DFT results

Within r2SCAN's bands fitted to HSE06's (with spin-orbit coupling), orthorhombic CeSr2O4 (Pbam, no. 55) is found to have a HSE06+SOC band gap of the bands used of 4.04 eV.
Y3Au3Sb4 (I-43d) was studied in r2SCAN's bands fitted to HSE06's (with spin-orbit coupling), where its HSE06+SOC band gap of the bands used equals 0.87 eV.
HgCd3S4 (P-43m) was studied in r2SCAN's bands fitted to HSE06's (with spin-orbit coupling), where its HSE06+SOC band gap of the bands used equals 1.65 eV.
Within r2SCAN's bands fitted to HSE06's (with spin-orbit coupling), Ag2InAlSe4 (I-4) is found to have a HSE06+SOC band gap of the bands used of 1.54 eV.
Within r2SCAN's bands fitted to HSE06's (with spin-orbit coupling), cubic ordered ZnTe0.125Se0.875 (F-43m, no. 216) is found to have a HSE06+SOC band gap of the bands used of 1.89 eV.
Within r2SCAN's bands fitted to HSE06's (with spin-orbit coupling), orthorhombic ordered Cd0.25Zn0.75Se (Pmn2_1, no. 31) is found to have a HSE06+SOC band gap of the bands used of 1.98 eV.
wurtzite-stannite CdLi2GeS4 (temperature: 300, bands: hse06, carriers: holes, doping: 19) was studied in r2SCAN's bands fitted to HSE06's (with spin-orbit coupling), where its HSE06+SOC band gap of the bands used equals 3.45 eV.
Within r2SCAN's bands fitted to HSE06's (with spin-orbit coupling), cubic ordered Mg0.25Zn0.75S (P-43m, no. 215) is found to have a HSE06+SOC band gap of the bands used of 3.60 eV.
Within r2SCAN's bands fitted to HSE06's (with spin-orbit coupling), monoclinic GaLa2N3 (C2/c, no. 15) is found to have a HSE06+SOC band gap of the bands used of 2.64 eV.
MgCd2S3 (Cmc21) was studied in r2SCAN's bands fitted to HSE06's (with spin-orbit coupling), where its HSE06+SOC band gap of the bands used equals 2.96 eV.
Within r2SCAN's bands fitted to HSE06's (with spin-orbit coupling), ZrSiO3 (R-3) is found to have a HSE06+SOC band gap of the bands used of 2.36 eV.
Ca4PdO6 (R-3c) was studied in r2SCAN's bands fitted to HSE06's (with spin-orbit coupling), where its HSE06+SOC band gap of the bands used equals 3.59 eV.
Within r2SCAN's bands fitted to HSE06's (with spin-orbit coupling), monoclinic BaTe3O7 (P2_1/c, no. 14) is found to have a HSE06+SOC band gap of the bands used of 4.39 eV.
Within r2SCAN's bands fitted to HSE06's (with spin-orbit coupling), orthorhombic ordered Hg0.25Zn0.75Te (Pmn2_1, no. 31) is found to have a HSE06+SOC band gap of the bands used of 1.37 eV.
rhombohedral AlZnSbTe (R3m, no. 160) was studied in r2SCAN's bands fitted to HSE06's (with spin-orbit coupling), where its HSE06+SOC band gap of the bands used equals 1.91 eV.
Ba2SbBr (R-3m) was studied in r2SCAN's bands fitted to HSE06's (with spin-orbit coupling), where its HSE06+SOC band gap of the bands used equals 1.28 eV.